Calculated properties

## monoclinic hafnia, N-H pair (N_{i}–H_{i}), μ_tot(q = +3) = 1 μB, μ_tot(q = +2) = 0 μB, q = +2 in a metastable atomic configuration
r²SCAN + one-dimensional multiphonon theory with HSE06 coupling results
remark: the pair isn't bound at some charges; the host also self-traps holes; from an extrapolated curve; the repulsion is overstated; such values missed their lab check badly, and real capture can be far faster
direct multiphonon hole capture cross-section at 300 K, charge state +2: 7.9e-22 cm²

## Si(100)-(2×1), with one H on each dimer atom, after replacing 5.1 H per nm² by Cl, removal of one surface atom as SiCl4(g), 1.18 nm² cell
HSE06//r²SCAN+rVV10 results
remark: not checked against measurements; an upper bound
removal energy at the easiest site found, with any ligands taken from the surface: 5.53 eV

## splitting of chemisorbed CH2OH into adsorbed HCHO and a hydrogen adatom on Al-terminated Al3Ti(110)
r²SCAN+rVV10//rev-vdW-DF2 results
remark: the same calculation in rev-vdW-DF2 missed its lab check
activation barrier relative to the adsorbed reactant: 0.71 eV

## amorphous Al2O3 surface with an OH density of 7.2 nm⁻², reaction O-H* + AlMe2(OiPr) → O-AlMe2* + iPrOH (AlMe2(OiPr) = isopropoxodimethylaluminium) at a full inhibitor layer of aniline (bound by aniline + OH* → C6H6N* + H2O; 4.5 per nm²), less one molecule per cell,, A = 1.11 nm² per cell
rev-vdW-DF2//r²SCAN+rVV10 results
remark: not checked against measurements; an unconfirmed saddle; one patch of a glass that a learned potential made; the slab has a lower form
TS energy relative to separated reactants: 0.03 eV
activation barrier from the adsorbed state: 0.85 eV
transition-state destabilization by the inhibitor (positive if raised), inhibited minus uninhibited surface at their respective best sites: 2.18 eV

## H interstitial in amorphous In-Ga-Zn-O (In:Ga:Zn = 5:1:3), site average
HSE06 + transition-state theory with r²SCAN prefactors results
remark: a learned potential made the glass; not checked against measurements; in r2SCAN it would probably ionise first at some sites; a larger cell would probably lower r2SCAN's barrier at some sites
base-10 logarithm of the transition-state-theory rate (per second) of the lowest-barrier H hop between metal neighbors, q = -1, 100 °C: 2.7
base-10 logarithm of the transition-state-theory rate (per second) of the lowest-barrier H hop between metal neighbors, q = -1, 250 °C: 5.7
base-10 logarithm of the transition-state-theory rate (per second) of the lowest-barrier H hop between metal neighbors, q = -1, 400 °C: 7.4

## Ru_W substitutional defect in amorphous W2C, site average
RPBE on r²SCAN geometries results
remark: not checked against measurements; a learned potential made the glass
formation energy of the substitutional atom, bulk Ru and W references: 0.08 eV

## gaseous HfCp2Cl⁻, anion of: chlorobis(cyclopentadienyl)hafnium
ωB97M-V//ωB97X-D3(BJ) results
spin multiplicity of the ground state: 1

## an isolated pair of neutral S and Zr atoms, lowest electronic state found, relative to the separate atoms
scalar-relativistic ωB97M-V results
remark: not checked against measurements
energy relative to the separated atoms at R = 1.1 Å: 74.56 eV
energy relative to the separated atoms at R = 1.2 Å: 47.69 eV
energy relative to the separated atoms at R = 1.3 Å: 30.41 eV
energy relative to the separated atoms at R = 1.4 Å: 18.17 eV
energy relative to the separated atoms at R = 1.5 Å: 9.497 eV
energy relative to the separated atoms at R = 1.6 Å: 3.652 eV

## 3C-silicon carbide (space group F-43m), Si-site Pt
DD-RSH-CAM results
highest stable charge state: 2 e
minimum stable charge state: -1 e

## dehydrated a-SiO2 surface carrying free OH groups (1.4 per nm²) alongside strained, exposed Si atoms, C atom (in C5H13AlO; bonded to 3 H and Al; one of 2 alike) of reacted AlMe2(OiPr) (inserted into a surface Si-O bond), adsorbed at an areal density of 0.69/nm²
r²SCAN+rVV10 results
remark: one small patch, and a learned potential made the glass; the surface is metastable, as it has a lower form; other products may be lower
shortest C-H bond distance: 1.09 Å
distance from C to its farthest bonded H neighbor: 1.10 Å
bond distance R(C–Al): 1.96 Å
Δz above the uppermost heavy atom of the adsorbate-free surface: 0.9 Å

## amorphous InGaZnO4 of low density (4.75 g/cm³), Ga atom (bonded to 5 O; to 4 O without the defect; 3.71 Å from the defect) at an O vacancy holding one H (charge +1; as H on metal; the missing O was bonded to 2 Ga and 1 Zn; nearest metals Zn at 2.0 Å, Ga at 2.5 Å, Ga at 3.3 Å, In at 3.6 Å and In at 3.7 Å)
DFT (r2SCAN) results
remark: not checked against measurements; a learned potential made the glass; includes a lasting rearrangement of the glass; without the cell's charged background, about 0.2 eV higher per unit of positive charge; with the core hole its sign may differ
Ga 1s binding energy shift without final-state effects, relative to the Ga average in the defect-free film: 0.15 eV
Ga 1s binding energy shift in the initial-state approximation, relative to the same atom without the defect: 0.05 eV

## product adduct of the vapor-phase abstraction step ReCl5 + SiH3 → ReCl4 + SiH3Cl, spin quartet
ωB97X-D3(BJ) results
r_Re–Cl (bond cleaved in the reaction): 2.55 Å
Mayer bond order of the reaction's scissile Re–Cl bond: 0.40
Si–Cl distance (bond formed in the reaction): 2.12 Å
MBO of the Si–Cl bond that forms in the reaction: 0.90